Simulation summary

* reaction between adsorbed Rh(CH₂CHCH₂)₃ and one hydrogen adatom giving surface-bound Rh(CH₂CHCH₂)₂ and CH₃CHCH₂ on the Si-terminated (011) face of MnP-structured RhSi (axes chosen so that b < a < c): harmonic transition-state theory on optB88-vdW//rev-vdW-DF2 (remark: the same calculation in rev-vdW-DF2 missed its lab check on barriers; the saddle is only one stage's, and another may be higher; the barrier may be too low, as DFT didn't follow the whole path; DFT didn't follow the whole path) log10 of the forward rate constant in s⁻¹ (200 °C, per site at unit coverages) 2.2, log10 of the forward rate constant in s⁻¹ (300 °C, per site at unit coverages) 4.2, log10 of the forward rate constant in s⁻¹ (400 °C, per site at unit coverages) 5.6, log10 of the backward rate constant in s⁻¹ (300 °C, per site at unit coverages) -13.3
* a-InGaZnO₄ at a low density of 4.75 g/cm³, Zn atom (bonded to 4 O; 2.38 Å from the defect) at interstitial H (charge -1; as a hydroxyl; nearest metals Zn at 2.4 Å, In at 2.6 Å, In at 2.6 Å, In at 2.9 Å and Zn at 3.2 Å): HSE06 on r2SCAN geometries (remark: such values missed their lab check; a learned potential made the glass; it may ionize in a larger cell; metals trap two of the electrons, and in HSE06 such forms are almost never as stable as charge +1) quadrupole coupling C_Q of ⁶⁷Zn 19.0 MHz
* unmodified ruthenium (0001), ordered monolayer of the phosphonic acid C12H24F3O3P (R-PO(OH)2 → RPO3H* + ½ H2, R = 12,12,12-trifluorododecyl): rev-vdW-DF2 (remark: this kind of calculation missed its lab check) packing density with the lowest energy per molecule (out of 3.17, 3.97 and 4.54) 4.54 molecules/nm²
* amorphous SiO₂ with a monoclinic HfO₂(001) overlayer, O atom (bonded to 1 Si at 1.64 Å and 2 Hf at 2.08 to 2.35 Å; at the interface) in a stack: r2SCAN ΔSCF on HSE06 geometries (remark: atoms' shifts narrowly missed their lab check; one small model of the interface) core-level O 1s binding-energy shift (relative to the mean line inside the monoclinic HfO2) 1.19 eV
* amorphous SiO₂ surface with an OH density of 4.1 nm⁻², (cyclopentadienyl)tris(dimethylamido)hafnium adsorbed on a full inhibitor layer of HCOOH (bound by HCOOH + OH* → CHO2* + H2O; 4.1 per nm²), less one molecule per cell,, 1.45 nm² supercell: r2SCAN+rVV10 (remark: one patch of a glass that a learned potential made; the slab has a lower form) shortest distance from the molecule's N to an inhibitor's H 2.48 Å, height of the precursor's Hf above the undisturbed layer's top heavy atom 0.5 Å, net Bader charge of the adsorbed molecule 0.07 e
* two-atom system of uncharged H and N in free space, interaction energy as a fraction of the bare internuclear repulsion, lowest state identified: scalar-relativistic r2SCAN (remark: not checked against measurements) screening function (0.6 Å apart) 0.0444, screening function (0.7 Å apart) 0.00882, screening function (0.8 Å apart) -0.0142, screening function (0.9 Å apart) -0.0282
* amorphous indium gallium zinc oxide with an atomic ratio of In:Ga:Zn = 4:2:3, O atom (bonded to 1 In, 1 Ga and 1 Zn at 1.83 to 2.11 Å), defect-free, melt-quenched sample 6: r2SCAN with semicore states (remark: such values missed their lab check; a learned potential made the glass; the sign means little, as η is near 1) quadrupole coupling C_Q of ¹⁷O 4.55 MHz
* a 5-atom Ni cluster on graphene, lowest form found, unreacted with the surface: r2SCAN+rVV10 (remark: this method missed its lab check) binding energy per atom against isolated adatoms (positive if bound) 1.32 eV, energy to detach one atom as an isolated adatom 1.49 eV, energy per atom relative to the bulk metal 2.34 eV, binding energy per atom against free atoms (positive if bound) 2.51 eV, energy to split into adsorbed clusters of 3 and 2 atoms 2.06 eV
* Ga₂O₃ in the amorphous phase, Ga atom (with a share of the trapped electrons; neighbours O at 1.96, 1.97, 1.98 and 2.17 Å; nearest metal Ga at 2.52 Å; 1.72 Å from the defect) at an O vacancy (charge 0; the missing O was bonded to 3 Ga; nearest metals Ga at 1.3 Å, Ga at 1.7 Å, Ga at 2.4 Å, Ga at 3.3 Å and Ga at 3.7 Å): HSE06 ΔSCF on r2SCAN geometries (remark: not checked against measurements; a learned potential made the glass) core-level Ga 2p binding-energy shift (relative to its element's mean in the defect-free film) -0.39 eV
* amorphous Al₂O₃ with 7.2 F per nm², with adsorbed BCl₃, coverage 0.90 per nm², reacted: split into BCl2 (on O) and Cl (on Al), 1 B-Cl bond opened: HSE06-D3//r2SCAN+rVV10 (remark: not checked against measurements; one small patch, and a learned potential made the glass; the surface is metastable, as it has a lower form; other products may be lower) reactive adsorption energy from the gas (negative if exothermic) -2.09 eV
* hexagonal Ti (titanium) (P6₃/mmc), (112̄4) face, non-reconstructed, misoriented from the (0001) plane: GGA-PBEsol (remark: not checked against measurements) work function 3.33 eV [expt.: Ti (hcp, P63/mmc): work function = 4.33 eV]
* a-In-Ga-O (cation ratio In:Ga = 1:2), Ga atom (bonded to 4 O; 3.37 Å from the defect) at an O vacancy (charge 0; the missing O was bonded to 2 In and 2 Ga; nearest metals Ga at 1.5 Å, In at 1.9 Å, In at 2.3 Å, Ga at 2.5 Å and Ga at 3.4 Å): r²SCAN (remark: not checked against measurements; a learned potential made the glass; with the core hole its sign may differ) initial-state Ga 1s binding-energy shift (relative to its element's mean in the defect-free film) -0.47 eV, initial-state Ga 1s binding-energy shift (relative to the same atom without the defect) -0.04 eV
* decomposition of surface-bound N₂H₄ to surface-bound NH₂NH and H on Ir(111) with 7.8 coadsorbed NH per nm², surface cell area 1.03 nm²: RPBE//rev-vdW-DF2 (remark: the layer rearranges into a higher form than its reference, and a lower one may exist; the reactant is unbound in this method, so this means little) activation barrier from the adsorbed reactant 0.93 eV
* gaseous YBr2, name: yttrium dibromide: ωB97M-V without VV10//ωB97X-D3(BJ) (remark: not checked against measurements) mean static electronic polarizability 19.0 Å³
* Mo(PhMe)2 adsorbed on Mo(110): optB88-vdW//rev-vdW-DF2 (remark: the same calculation in rev-vdW-DF2 missed its lab check) adsorption energy (negative if bound) -1.94 eV, formation energy (against Mo(s), CH4(g) and H2(g)) 13.11 eV
* a-In-Zn-O (cation ratio In:Zn = 5:1), O atom (bonded to 3 In; 2.46 Å from the defect) at an O vacancy (charge 0; the missing O was bonded to 4 In; nearest metals In at 2.0 Å, In at 2.1 Å, In at 2.3 Å, In at 2.4 Å and In at 3.5 Å): r²SCAN (remark: not checked against measurements; a learned potential made the glass; it may ionize in a larger cell; with the core hole its sign may differ) initial-state O 1s binding-energy shift (relative to its element's mean in the defect-free film) 0.48 eV, initial-state O 1s binding-energy shift (relative to the same atom without the defect) 0.35 eV
* m-hafnia, interstitial nitrogen atom neighboring an interstitial nitrogen atom, charge +4, Ci symmetry, local vibrational mode: the 3rd highest of 5, shared by the defect's N and N: r²SCAN (remark: its lab check passed, but had no case like this) isotope shift of the harmonic wavenumber (¹⁵N in place of ¹⁴N at both of the defect's N) -22.3 cm-1
* the gas-phase reaction Li(triaz) → Li + triaz, triaz: 1,3-diisopropyltriazenido: a collision-limit estimate on ωB97M-V//PBE0-D3(BJ) (remark: not checked against measurements; unsure, as CCSD(T) disagrees) log10 of an upper bound on the high-pressure rate constant in s⁻¹ (200 °C) -24.1, log10 of an upper bound on the high-pressure rate constant in s⁻¹ (300 °C) -16.9, log10 of an upper bound on the high-pressure rate constant in s⁻¹ (400 °C) -11.9
* removal of one oxygen atom from an isolated WO₂I₂ molecule to leave WOI₂: CCSD(T)//ωB97X-D3(BJ) (remark: not checked against measurements; some of this molecule's thresholds have a large triples correction) bond dissociation energy at 0 K 7.03 eV
* (100)-oriented Si slab with a 2×1 reconstruction and every dimer atom singly terminated by F, one impact of a neutral 5 eV H atom, incident along the normal, on a line that passes 1.31 Å from Si 2.5 Å below the top and 0.63 Å from Si 3.9 Å below the top, slab at 0 K, at the moment of the greatest force on the projectile: r2SCAN molecular dynamics (remark: one trajectory, not a mean) force on the projectile 24.6 eV/Å, distance from the projectile to the nearest Si atom 1.02 Å, depth of the projectile (below the host's highest atom, negative above it) 2.87 Å, kinetic energy of the projectile 0.38 eV
* adlayer of atomic Si on Si-terminated PtSi(011) (axes b < a < c), surface cell area 1.58 nm²: optB88-vdW//rev-vdW-DF2 (remark: not checked against measurements; the surface itself rearranges; lies above a mixture of thinner and denser layers in rev-vdW-DF2) mean formation energy per adsorbate (7.6 per nm², against SiH4(g) and H2(g)) -0.04 eV
* amorphous indium gallium zinc oxide with an atomic ratio of In:Ga:Zn = 1:4:1, Ga atom (bonded to 4 O at 1.82 to 1.85 Å), defect-free, melt-quenched sample 1: HSE06 on r2SCAN geometries (remark: such values missed their lab check; a learned potential made the glass) quadrupole coupling C_Q of ⁷¹Ga 20.3 MHz
* gaseous Ga(SiH3)3, name: tris(silyl)gallium: ωB97M-V without VV10//ωB97X-D3(BJ) (remark: not checked against measurements) mean static electronic polarizability 19.6 Å³
* e + Li(OH) → Li+ + OH- + e (ion-pair production, gas phase): r2SCAN-D4//ωB97X-D3(BJ) (remark: not checked against measurements) thermochemical threshold energy at 0 K 7.94 eV
* a-In-Ga-O (cation ratio In:Ga = 1:1), O atom (of a hydroxyl; neighbours Ga at 1.90 Å (which has 4 O), In at 2.28 Å (6 O), In at 2.56 Å (7 O); H at 0.979 Å; 0.98 Å from the defect) at interstitial H (charge +1; as a hydroxyl; nearest metals Ga at 2.4 Å, In at 2.7 Å, Ga at 3.0 Å, Ga at 3.0 Å and In at 3.1 Å): r²SCAN (remark: not checked against measurements; a learned potential made the glass; without the cell's charged background, about 0.2 eV higher per unit of positive charge; with the core hole its sign may differ) initial-state O 1s binding-energy shift (relative to its element's mean in the defect-free film) 0.67 eV, initial-state O 1s binding-energy shift (relative to the same atom without the defect) 0.47 eV
* Ir/Ti/Ir sandwich with fcc (111) leads and a 7-plane hcp Ti(0001) spacer, bottom-to-top order, 16:13:16 commensurate interface supercell (surface cells per layer), max. strain 1.8%, layer-to-layer twist of close-packed rows 14°, then 14°, top electrode twinned with respect to the bottom one: r²SCAN (remark: an idealized interface) interlayer spacing (between the lower Ir and the Ti) 2.17 Å, shortest Ir-Ti distance (between the lower Ir and the Ti) 2.38 Å
* Σ59 (7-13)[11-2] symmetric tilt grain boundary in diamond-cubic Ge: r²SCAN (remark: not checked against measurements) grain boundary energy 0.643 J/m², excess volume per area 0.07 Å
* gas-phase fragmentation of SnF₃I⁺ to I⁺ and neutral SnF₃: ωB97M-V//ωB97X-D3(BJ) (remark: not checked against measurements) dissociation energy at 0 K 2.13 eV
* 4H-silicon carbide, substitutional nitrogen on the carbon site neighboring substitutional oxygen on the carbon site, 4H polytype, charge +1, C1 symmetry, atom: the defect's N, with 3 Si as neighbours: HSE06 at r2SCAN's lattice single-atom (Einstein) wavenumber (stiffest axis, with all other atoms held) 711 cm-1
* gaseous TeH(CF3)⁺, doublet, cation of: hydrido(trifluoromethyl)tellurium: ωB97X-D3(BJ) zero-point energy 0.562 eV, lowest harmonic wavenumber 124 cm-1, highest harmonic wavenumber 2196 cm-1
* amorphous indium gallium zinc oxide with an atomic ratio of In:Ga:Zn = 2:1:1, O atom (bonded to 3 In and 1 Zn at 2.06 to 2.29 Å), defect-free, melt-quenched sample 5: r2SCAN with semicore states (remark: such values missed their lab check; a learned potential made the glass; the sign means little, as η is near 1) quadrupole coupling C_Q of ¹⁷O 3.02 MHz
* HfN (Fm-3m), O trapped at a vacancy of Hf, O next to 3 Hf and 4 N, including the vacancy's formation, O taken from H2O with release of H2, removed Hf referred to the pure element: RPBE on rescaled r2SCAN geometries (remark: not checked against measurements; a site further from the vacancy may bind it more) solution energy (without zero-point energy) 3.12 eV, solution energy (with zero-point energy from r2SCAN) 2.94 eV